Calculated properties

Formula & Symmetry & Functional & Bulk modulus B [GPa] \\
\hline
Ba4Ga6O12S & I-43m & r²SCAN & 77.9 \\